Computed values

| Compound | Space group | System | Functional | Result | experiment |
|---|---|---|---|---|---|
| LiLuMgN2 | P3m1 | - | r2SCAN meta-GGA | density 6.84 g/cm³; energy above competing phases 24 meV/atom; cohesive energy 4.71 eV/atom | - |
| BiTa3H2S6 | C2/m | NM calculation | optB86b-vdW | density 7.28 g/cm³; states at Fermi level 0.05 per eV per atom | - |
| Li2Cd3PbBi4 | P4/mmm | - | r2SCAN meta-GGA | density 8.70 g/cm³; energy above competing phases 171 meV/atom; cohesive energy 1.87 eV/atom; states at Fermi level 0.40 per eV per atom | - |
| MgAuN | F-43m | - | r2SCAN meta-GGA | density 9.19 g/cm³; states at Fermi level 0.22 per eV per atom | - |
| TiMn2B4 | Immm | - | r2SCAN meta-GGA | density 5.61 g/cm³; energy above competing phases 31 meV/atom; cohesive energy 5.84 eV/atom; states at Fermi level 0.27 per eV per atom | - |
| RbSrAu4 | P6/mmm | - | r2SCAN meta-GGA | density 9.50 g/cm³; cohesive energy 3.25 eV/atom; states at Fermi level 0.248 per eV per atom | - |
| Li2TbGa | Fm-3m | - | DFT (PBEsol) | density 5.78 g/cm³; states at Fermi level 0.19 per eV per atom | - |
| Th3CoAl3Si2 | P-62m | - | r2SCAN meta-GGA | density 7.95 g/cm³; energy above competing phases 52 meV/atom; cohesive energy 5.31 eV/atom; states at Fermi level 0.40 per eV per atom | - |
| Hf5Si3C | P63/mcm | - | r2SCAN+rVV10 | density 11.15 g/cm³; energy above competing phases 26 meV/atom; cohesive energy 7.08 eV/atom; states at Fermi level 0.51 per eV per atom | - |
| ScAlCO | R-3m | - | r2SCAN meta-GGA | density 3.58 g/cm³; energy above competing phases 15 meV/atom; cohesive energy 6.43 eV/atom | - |
| Si2ON2 | Cmc21 | - | r2SCAN+D4 | density 2.83 g/cm³; energy above competing phases -18 meV/atom | density 2.81 g/cm³ (orthorhombic, theoretical (full) density) |
| Li2CaGeO4 | I-42m | - | r2SCAN+rVV10 | density 3.71 g/cm³; energy above competing phases -23 meV/atom; cohesive energy 5.11 eV/atom | - |
| Zr3Ti3NiTe2 | P-62m | - | r2SCAN meta-GGA | density 7.01 g/cm³; energy above competing phases -31 meV/atom; cohesive energy 5.10 eV/atom; states at Fermi level 0.65 per eV per atom | - |
| Ac3RuIr2Sn3 | P-62m | - | r2SCAN meta-GGA | density 11.40 g/cm³; energy above competing phases 21 meV/atom; cohesive energy 5.21 eV/atom; states at Fermi level 0.63 per eV per atom | - |
| HBO2 | P21 | - | r2SCAN meta-GGA | density 2.62 g/cm³; energy above competing phases 42 meV/atom; cohesive energy 5.52 eV/atom | HBO2 (cubic, P-43n): density 2.487 g/cm³ (single crystal) |
| BaCaTi2O6 | Pmc21 | - | r2SCAN+rVV10 | density 5.08 g/cm³; energy above competing phases 33 meV/atom; cohesive energy 6.60 eV/atom | - |
| Ge2Sb2Te | R-3m | - | r2SCAN+rVV10 | density 6.79 g/cm³; cohesive energy 3.12 eV/atom; states at Fermi level 0.476 per eV per atom | - |
| Sc4CI4Cl | C2/m | - | r2SCAN+rVV10 | density 4.68 g/cm³; energy above competing phases 51 meV/atom; cohesive energy 4.48 eV/atom; states at Fermi level 0.42 per eV per atom | - |
| Na2PdH4 | I4/mmm | - | r2SCAN meta-GGA | density 3.39 g/cm³; energy above competing phases 35 meV/atom; cohesive energy 2.51 eV/atom; states at Fermi level 0.12 per eV per atom | - |
| PtTe | R3m | - | r2SCAN+rVV10 | density 12.03 g/cm³; energy above competing phases 90 meV/atom; cohesive energy 4.59 eV/atom; states at Fermi level 0.42 per eV per atom | - |
| Cd3In2Te6 | Cm | - | r2SCAN+rVV10 | density 5.78 g/cm³; cohesive energy 2.68 eV/atom | - |
| MgPtGa2 | F-43m | - | r2SCAN meta-GGA | density 9.19 g/cm³; cohesive energy 3.59 eV/atom; states at Fermi level 0.401 per eV per atom | - |
| Li2PtSn | F-43m | - | DFT (PBEsol) | density 8.81 g/cm³; states at Fermi level 0.33 per eV per atom | - |
| Ba2PdTiO6 | Fm-3m | - | r2SCAN meta-GGA | density 6.80 g/cm³; energy above competing phases 41 meV/atom; cohesive energy 5.49 eV/atom | - |